clean Al(110) surface after addition of 6.7 Cl/nm², recoil ejection of Cl from the surface, 4.793 eV Cl recoil perpendicular to and away from the surface, outermost site, 1 Cl–Al surface bond, cell area 0.90 nm², 0 K, one run by r2SCAN molecular dynamics → maximum attractive force on the departing Cl atom 2.13 eV/Å, Cl height change z − z<sub>0</sub> at the peak restoring force 0.51 Å, zenith angle of the direction of travel as the ejected Cl clears the surface 0 deg, parallel kinetic energy E<sub>∥</sub> of Cl on clearing the surface 0.00 eV, kinetic energy of the substrate when Cl clears the surface 0.10 eV, max atomic displacement (slab atoms, at the time of Cl escape) 0.91 Å